Computed values

## gaseous IrHCl⁻, triplet, anion of: chlorohydridoiridium
ωB97X-D3(BJ) results
Ir-H distance: 1.650 Å
Ir-Cl distance: 2.353 Å
Cl-Ir-H angle: 180 degrees

## gaseous IrH2Cl⁺, doublet, cation of: chlorodihydridoiridium
ωB97X-D3(BJ) results
Ir-H distance (center to ligand): 1.528 Å
Ir-Cl distance: 2.106 Å
Cl-Ir-H angle: 93 degrees
H-Ir-H angle: 75 degrees

## gas-phase ligand exchange between IrF₆ and BH₃ to form IrHF₅ and BH₂F
ωB97X-D3(BJ) results
Ir-H distance (new bond in the first product): 1.59 Å
Ir-H Mayer bond order (new bond in the first product): 0.88
Hirshfeld charge on the Ir in the first product: 0.77 e
B-F distance (new bond in the second product): 1.32 Å
B-F Mayer bond order (new bond in the second product): 1.21
Hirshfeld charge on the B in the second product: 0.26 e

## gas-phase ligand exchange between IrCl(CO)₃ and AlH(CH₃)₂ to form IrH(CO)₃ and Al(CH₃)₂Cl
ωB97X-D3(BJ) results
Ir-H distance (new bond in the first product): 1.65 Å
Ir-H Mayer bond order (new bond in the first product): 0.78
Hirshfeld charge on the Ir in the first product: -0.10 e
Al-Cl distance (new bond in the second product): 2.11 Å
Al-Cl Mayer bond order (new bond in the second product): 1.14
Hirshfeld charge on the Al in the second product: 0.58 e

## gaseous IrHCl3, name: trichlorohydridoiridium
ωB97X-D3(BJ) results
Ir-H distance: 1.516 Å
shortest Ir-Cl distance (center to ligand): 2.174 Å
longest Ir-Cl distance (center to ligand): 2.222 Å
smallest Cl-Ir-Cl angle: 106 degrees
largest Cl-Ir-Cl angle: 147 degrees
Cl-Ir-H angle: 94 degrees

## gaseous IrHF⁻, triplet, anion of: fluorohydridoiridium
ωB97X-D3(BJ) results
Ir-H distance: 1.645 Å
Ir-F distance: 2.005 Å
F-Ir-H angle: 180 degrees

## gaseous IrH(CO)3⁺, doublet, cation of: tricarbonylhydridoiridium
ωB97X-D3(BJ) results
Ir-H distance: 1.603 Å
shortest Ir-C distance (center to ligand): 1.980 Å
longest Ir-C distance (center to ligand): 2.066 Å
smallest C-Ir-C angle: 96 degrees
largest C-Ir-C angle: 167 degrees
smallest C-Ir-H angle: 84 degrees

## gaseous IrHCl2
PBE0-D3(BJ) results
Ir-H distance (centre to ligand): 1.538 Å
Ir-Cl distance (centre to ligand): 2.166 Å
intrinsic atomic orbital charge on the central Ir: 0.56 e
Bader charge on the central Ir: 0.72 e

## gaseous IrHCl2⁻, doublet, anion of: dichlorohydridoiridium
ωB97X-D3(BJ) results
Ir-H distance: 1.529 Å
Ir-Cl distance (center to ligand): 2.286 Å
Cl-Ir-Cl angle: 173 degrees
Cl-Ir-H angle: 94 degrees

## gas-phase ligand exchange between IrCl₃ and Si₂H₆ to form IrHCl₂ and SiH₃SiH₂Cl
ωB97X-D3(BJ) results
Ir-H distance (new bond in the first product): 1.54 Å
Ir-H Mayer bond order (new bond in the first product): 0.98
Hirshfeld charge on the Ir in the first product: 0.21 e
Si-Cl distance (new bond in the second product): 2.06 Å
Si-Cl Mayer bond order (new bond in the second product): 1.11
Hirshfeld charge on the Si at the reaction site in the second product: 0.25 e

## gas-phase ligand exchange between Ir(CH₂CHCH₂)(CO)₃ and Si₂H₆ to form IrH(CO)₃ and CH₂CHCH₂SiH₂SiH₃
ωB97X-D3(BJ) results
Ir-H distance (new bond in the first product): 1.65 Å
Ir-H Mayer bond order (new bond in the first product): 0.78
Hirshfeld charge on the Ir in the first product: -0.10 e
Si-C distance (new bond in the second product): 1.89 Å
Si-C Mayer bond order (new bond in the second product): 1.04
Hirshfeld charge on the Si at the reaction site in the second product: 0.23 e

## gaseous IrH(CO)2, name: dicarbonylhydridoiridium
ωB97X-D3(BJ) results
Ir-H distance: 1.535 Å
Ir-C distance (center to ligand): 1.905 Å
C-Ir-C angle: 154 degrees
C-Ir-H angle: 85 degrees